Calculated properties

Task: estimate the r2SCAN+rVV10 result for LiCu$_2$(BF$_4$)F$_4$ (space group P2$_1$/c, #14).
Answer: ferromagnetic stabilization energy relative to the lowest competing magnetic order -5 meV per magnetic atom